First-principles data

Task: estimate the r2SCAN meta-GGA result for Pd8Au2In intermetallic (space group C2/m, No. 12).
Answer: theoretical bandgap energy 0.00 eV

Task: estimate the r2SCAN meta-GGA result for K5MnH8 (potassium manganese hydride) (space group Cmmm, No. 65).
Answer: electron effective mass me* along the a direction 1.9 m0, conduction-band effective mass along b 2.1 m0 and electron effective mass me* along the c direction 14 m0

Q: What does r2SCAN meta-GGA give for ordered Hf0.25Ti0.75N (space group Pm-3m, No. 221)?
A: The lightness in the CIE L*a*b* color space is 89, the CIELAB red-green coordinate a* is -7, the color parameter b* is 52 and the CIELAB chroma C* is 52.

Q: What does r2SCAN meta-GGA give for HoSeF (space group Pnma, No. 62) (remark: 4f levels left out)?
A: The theoretical bandgap energy is 2.43 eV.